DFT results

Formula	System	Method	Remark	Activation barrier from the separately adsorbed reactants [eV]
the reaction H2O* + Br* → HBr* + OH* on Mo(321)	-	RPBE//rev-vdW-DF2	-	1.20
reaction Ru(EtCp)(dmpd)* + O* → Ru(CH3C(CH2)CHC(CH2)CH2)(EtCp)* + OH* on Ru(10-15)	dmpd: 2,4-dimethylpentadienyl	r2SCAN+rVV10//rev-vdW-DF2	the same calculation in rev-vdW-DF2 missed its lab check; the barrier may be too low, as DFT didn't follow the whole path; the barrier may be far too high, as the path may not begin at the reactant's lowest pose	2.26